DFT results

## vacant Ga site near the interface of an amorphous SiO₂ overlayer on amorphous InGaZnO₄, 2.6 Å into the a-InGaZnO₄ from interface 1
TASK results
remark: one site in one model; a metastable level in HSE06; the glass itself may hold the carrier; the defect moves or rebonds away from this site; includes a wider rearrangement of the stack; the same calculation in HSE06 missed its lab check
transition level above valence band of amorphous InGaZnO4 (+2/+1): 0.47 eV

## N replacing O near the interface of an amorphous Al₂O₃ layer on amorphous InGaZnO₄, layer: amorphous InGaZnO₄, distance from interface 2: 1.8 Å, bonded atoms: 2 In + 2 Zn
HISS results
remark: one site in one model; a metastable level in HSE06; the same calculation in HSE06 missed its lab check
transition level above valence band of amorphous InGaZnO4 (+1/0): 1.94 eV
transition level above valence band of amorphous InGaZnO4 (0/-1): 2.28 eV